Simulation summary

Mg2Cu2Si (magnesium copper silicide) (space group C2/c, #15) was studied in DFT-r2SCAN, where its imaginary part of the interband dielectric function at 0.5 eV equals 74, its imaginary part of the interband dielectric function at 0.75 eV equals 52, its imaginary part of the interband dielectric function at 1 eV equals 38, its imaginary part of the interband dielectric function at 1.25 eV equals 36, its imaginary part of the interband dielectric function at 1.5 eV equals 30 and its imaginary part of the interband dielectric function at 2 eV equals 24.
Within DFT-r2SCAN, TaO2 (tantalum oxide) (space group Pbca, #61) is found to have an imaginary part of the interband dielectric function at 3 eV of 5.6 and an imaginary part of the interband dielectric function at 5 eV of 2.5.
Within DFT-r2SCAN, intermetallic LiY3Rh2 (space group P-3m1, #164) is found to have an imaginary part of the interband dielectric function at 3 eV of 8.9 and an imaginary part of the interband dielectric function at 5 eV of 9.4.
intermetallic MgRhAgIn (space group F-43m, #216) was studied in DFT-r2SCAN, where its imaginary part of the interband dielectric function at 0.5 eV equals 46, its imaginary part of the interband dielectric function at 0.75 eV equals 18, its imaginary part of the interband dielectric function at 1 eV equals 6.5, its imaginary part of the interband dielectric function at 1.25 eV equals 3.6, its imaginary part of the interband dielectric function at 1.5 eV equals 5.1 and its imaginary part of the interband dielectric function at 2 eV equals 7.5.
Pa2O4F (space group R-3m, #166) was studied in DFT-r2SCAN, where its imaginary part of the interband dielectric function at 0.5 eV equals 7.0, its imaginary part of the interband dielectric function at 0.75 eV equals 4.3, its imaginary part of the interband dielectric function at 1 eV equals 3.3, its imaginary part of the interband dielectric function at 1.25 eV equals 1.3, its imaginary part of the interband dielectric function at 1.5 eV equals 0.56 and its imaginary part of the interband dielectric function at 2 eV equals 0.24.
Zr8C3Sb2N3 (space group P-3m1) was studied in DFT-r2SCAN, where its imaginary part of the interband dielectric function at 3 eV equals 9.7 and its imaginary part of the interband dielectric function at 5 eV equals 8.6.
Ba2CaAl2Ge2 (barium calcium aluminum germanide) (space group Immm, #71) was studied in DFT-r2SCAN, where its imaginary part of the interband dielectric function at 0.5 eV equals 6.5, its imaginary part of the interband dielectric function at 0.75 eV equals 9.9, its imaginary part of the interband dielectric function at 1 eV equals 10, its imaginary part of the interband dielectric function at 1.25 eV equals 13, its imaginary part of the interband dielectric function at 1.5 eV equals 13 and its imaginary part of the interband dielectric function at 2 eV equals 17.
Ba2Sn2Sb2P (space group C2/m) was studied in r²SCAN+rVV10, where its imaginary part of the interband dielectric function at 3 eV equals 17 and its imaginary part of the interband dielectric function at 5 eV equals 7.1.
Within DFT-r2SCAN, intermetallic Ca2YAg (space group P4mm, #99) is found to have an imaginary part of the interband dielectric function at 0.5 eV of 58, an imaginary part of the interband dielectric function at 0.75 eV of 58, an imaginary part of the interband dielectric function at 1 eV of 32, an imaginary part of the interband dielectric function at 1.25 eV of 20, an imaginary part of the interband dielectric function at 1.5 eV of 18 and an imaginary part of the interband dielectric function at 2 eV of 7.0.
intermetallic LaSc2MgPd4 (space group R-3m, #166) was studied in DFT-r2SCAN, where its imaginary part of the interband dielectric function at 0.5 eV equals 92, its imaginary part of the interband dielectric function at 0.75 eV equals 64, its imaginary part of the interband dielectric function at 1 eV equals 59, its imaginary part of the interband dielectric function at 1.25 eV equals 37, its imaginary part of the interband dielectric function at 1.5 eV equals 17 and its imaginary part of the interband dielectric function at 2 eV equals 7.3.
Within DFT-r2SCAN, ReB2-type WB2 is found to have an imaginary part of the interband dielectric function at 3 eV of 13 and an imaginary part of the interband dielectric function at 5 eV of 8.7.
LaPdAgAl2 (space group P4/nmm) was studied in DFT-r2SCAN, where its imaginary part of the interband dielectric function at 3 eV equals 5.4 and its imaginary part of the interband dielectric function at 5 eV equals 7.1.
Within DFT-r2SCAN, BaIn2Sn (space group P21/m) is found to have an imaginary part of the interband dielectric function at 0.5 eV of 37, an imaginary part of the interband dielectric function at 0.75 eV of 31, an imaginary part of the interband dielectric function at 1 eV of 28, an imaginary part of the interband dielectric function at 1.25 eV of 23, an imaginary part of the interband dielectric function at 1.5 eV of 21 and an imaginary part of the interband dielectric function at 2 eV of 23.
Within DFT-r2SCAN, Sc3Cu3Ge2Si (space group P-62m) is found to have an imaginary part of the interband dielectric function at 0.5 eV of 22, an imaginary part of the interband dielectric function at 0.75 eV of 25, an imaginary part of the interband dielectric function at 1 eV of 28, an imaginary part of the interband dielectric function at 1.25 eV of 27, an imaginary part of the interband dielectric function at 1.5 eV of 22 and an imaginary part of the interband dielectric function at 2 eV of 18.
Within DFT-r2SCAN, intermetallic MnAu5 (space group P4/mmm, #123) is found to have an imaginary part of the interband dielectric function at 0.5 eV of 51, an imaginary part of the interband dielectric function at 0.75 eV of 40, an imaginary part of the interband dielectric function at 1 eV of 29, an imaginary part of the interband dielectric function at 1.25 eV of 14, an imaginary part of the interband dielectric function at 1.5 eV of 9.9 and an imaginary part of the interband dielectric function at 2 eV of 5.4.
Within r²SCAN+rVV10, Ca3La5Se8 (calcium lanthanum selenide) (space group R-3m, #166) is found to have an imaginary part of the interband dielectric function at 0.5 eV of 25, an imaginary part of the interband dielectric function at 0.75 eV of 11, an imaginary part of the interband dielectric function at 1 eV of 3.4, an imaginary part of the interband dielectric function at 1.25 eV of 1.8, an imaginary part of the interband dielectric function at 1.5 eV of 1.3 and an imaginary part of the interband dielectric function at 2 eV of 2.7.
Within DFT-r2SCAN, intermetallic ScTiAg4Al2 (space group P4/mmm, #123) is found to have an imaginary part of the interband dielectric function at 0.5 eV of 31, an imaginary part of the interband dielectric function at 0.75 eV of 21, an imaginary part of the interband dielectric function at 1 eV of 22, an imaginary part of the interband dielectric function at 1.25 eV of 26, an imaginary part of the interband dielectric function at 1.5 eV of 18 and an imaginary part of the interband dielectric function at 2 eV of 12.
Mn6Ni16Si7 (space group Fm-3m) was studied in DFT-r2SCAN, where its imaginary part of the interband dielectric function at 0.5 eV equals 82, its imaginary part of the interband dielectric function at 0.75 eV equals 47, its imaginary part of the interband dielectric function at 1 eV equals 37, its imaginary part of the interband dielectric function at 1.25 eV equals 30, its imaginary part of the interband dielectric function at 1.5 eV equals 27 and its imaginary part of the interband dielectric function at 2 eV equals 22.
intermetallic ScNiPtGa (space group P-3m1, #164) was studied in DFT-r2SCAN, where its imaginary part of the interband dielectric function at 0.5 eV equals 73, its imaginary part of the interband dielectric function at 0.75 eV equals 45, its imaginary part of the interband dielectric function at 1 eV equals 26, its imaginary part of the interband dielectric function at 1.25 eV equals 22, its imaginary part of the interband dielectric function at 1.5 eV equals 20 and its imaginary part of the interband dielectric function at 2 eV equals 16.
Within DFT-r2SCAN, intermetallic CaNi2In9 (space group P6/mmm, #191) is found to have an imaginary part of the interband dielectric function at 0.5 eV of 87, an imaginary part of the interband dielectric function at 0.75 eV of 71, an imaginary part of the interband dielectric function at 1 eV of 63, an imaginary part of the interband dielectric function at 1.25 eV of 57, an imaginary part of the interband dielectric function at 1.5 eV of 44 and an imaginary part of the interband dielectric function at 2 eV of 23.
Within DFT-r2SCAN, MgAg3Au2 (space group R32) is found to have an imaginary part of the interband dielectric function at 3 eV of 2.8 and an imaginary part of the interband dielectric function at 5 eV of 4.1.
TiTaAlC (titanium tantalum aluminum carbide) (space group P-3m1, #164) was studied in DFT-r2SCAN, where its imaginary part of the interband dielectric function at 3 eV equals 16 and its imaginary part of the interband dielectric function at 5 eV equals 12.
Within r²SCAN+rVV10, BaZnAs (space group C2/m) is found to have an imaginary part of the interband dielectric function at 3 eV of 13 and an imaginary part of the interband dielectric function at 5 eV of 7.7.
intermetallic CaZrBi2 (space group R-3m, #166) was studied in r²SCAN+rVV10, where its imaginary part of the interband dielectric function at 0.5 eV equals 5.5, its imaginary part of the interband dielectric function at 0.75 eV equals 20, its imaginary part of the interband dielectric function at 1 eV equals 24, its imaginary part of the interband dielectric function at 1.25 eV equals 24, its imaginary part of the interband dielectric function at 1.5 eV equals 16 and its imaginary part of the interband dielectric function at 2 eV equals 7.9.